Computed values

Compound; Space group; System; Functional; Remark; Result
clean (110) surface of RuAl; -; "C atom (in C2H5N; bonded to 3 H and N) of reacted Ta(NMe2)5 (split into C8H24N4Ta (on Al and Ru), C2H5N (on Al and Ru) and H (on Ru)), coverage 1.00 × 10¹⁴ cm⁻²"; PBEsol ΔSCF on r²SCAN+rVV10 geometries; "its lab check passed, but had no case like this; other products may be lower"; core-level C 1s binding energy (from the Fermi level, calibrated to one measured line) 285.71 eV
reaction CCCC* → 2 C2* on Si-terminated C54-TiSi2(111); -; -; rev-vdW-DF2; "not checked against measurements; the surface itself rearranges"; reaction energy (each species adsorbed separately) 0.14 eV
2-atom Ir cluster on CH₃-terminated Si(111), with one CH₃ per top-layer Si atom; -; most stable structure that is 3D or stands on the surface; r²SCAN+rVV10; -; "shortest Ir-Ir distance within the cluster 2.22 Å; shortest distance to a surface H atom 2.10 Å; net Bader charge on the cluster -0.06 e; net Hirshfeld spin moment on the cluster 3.8 μB; adhesion energy against the free cluster frozen in this shape (positive if bound) 0.88 eV"
(2×2)-O_hcp/Ru(0001) at θ_O = 0.25; -; "Cl atom (bonded to Si; one of 3 alike) of intact adsorbed Si2Cl6, coverage 0.99 × 10¹⁴ cm⁻²"; r²SCAN ΔSCF on r²SCAN+rVV10 geometries; "its lab check passed, but had no case like this; at best metastable, as a reacted form is lower"; core-level Cl 2p3/2 binding energy (from the Fermi level, calibrated to one measured line) 199.13 eV
polar orthorhombic (Pca21) HfO2 with Sc on 12.5% of the cation sites and F on 6.25% of the anion sites; -; stress-free, one quasi-random Hf28Sc4O60F4 cell, uniform polarization reversal through the tetragonal structure; DFT-LDA; "not checked against measurements; the tetragonal structure is distorted"; "switching barrier 77.5 meV per formula unit; energy of the reversed state relative to the start, with the dopants left in place 4.1 meV per formula unit; spontaneous polarization (half the charge switched along c) 51.9 μC/cm²"
aluminum antimonide (AlSb); F-43m; (112) APB, arithmetic mean for a pair of non-equivalent boundaries; LDA on r²SCAN geometries; "not checked against measurements; the two boundaries charge each other, so it depends on their spacing"; fault energy 555 mJ/m²
AlH(CH₃)₂Br(ads) → AlH(CH₃)₂(ads) + Br(ads) on Al-terminated Al₃Ti(110); -; -; rev-vdW-DF2; -; "Al-Br distance in the transition state (breaking bond) 3.32 Å; magnitude of the transition state's imaginary frequency (rigid slab) 72 cm-1; net Bader charge on the adsorbate in the transition state -1.44 e; zero-point correction to the forward barrier -0.03 eV"
InGaZnO₄ (amorphous, quench rate = 3 K/ps); -; "O atom (bonded to 3 Ga; 3.03 Å from the defect) at an O vacancy (charge 0; the missing O was bonded to 1 In, 1 Ga and 2 Zn; nearest metals Zn at 1.7 Å, Ga at 1.8 Å, Zn at 2.3 Å, In at 2.4 Å and Zn at 2.9 Å)"; LAK on r²SCAN geometries; "such values missed their lab check; a learned potential made the glass"; quadrupole coupling C_Q of ¹⁷O 4.34 MHz
CH₃-functionalized a-SiO₂ with 4.1 Si-CH₃ sites per nm²; -; "C atom (in a molecule with no bond to the surface; bonded to 2 H and 2 C) of intact adsorbed (3-aminopropyl)triethoxysilane, coverage 0.69 × 10¹⁴ cm⁻²"; PBEsol ΔSCF on r²SCAN+rVV10 geometries; "its lab check passed, but had no case like this; one small patch, and a learned potential made the glass"; core-level C 1s binding energy (from the vacuum level of the adsorbate-free surface, calibrated to one measured line) 289.24 eV
T-phase (P42/nmc) HfO₂ (110) film with 2 layers of metal ions and vacuum on both sides; -; orientation given in the axes of a 3.6 × 3.6 × 5.2 Å cell, both faces clean, constrained to its original symmetry; r²SCAN+rVV10; "the same calculation in HSE06 missed its lab check; keeps its phase only while its symmetry is held; the k-mesh can miss a band edge"; ionisation energy (from the bulk band edge, mean of both faces) 7.67 eV
nickel monosilicide (NiSi); Pnma; randomly distributed N interstitials, defect-to-lattice-site ratio 3.1:100; DFT (PBEsol); a cell changed shape, which a film might not allow; "typical distance from N to the nearest N 4.41 Å; typical distance from N to the nearest Ni 1.90 Å; typical distance from N to the nearest Si 1.73 Å; typical distance from Ni to the nearest Ni 2.60 Å; typical distance from Ni to the nearest Si 2.27 Å; typical distance from Si to the nearest Si 2.66 Å"
gas-phase dissociative electron attachment e⁻ + Si(NMe2)2 → Si(NMe2) + NMe2⁻; -; -; r²SCAN-D4//ωB97X-D3(BJ); not checked against measurements; thermochemical threshold energy at 0 K 2.86 eV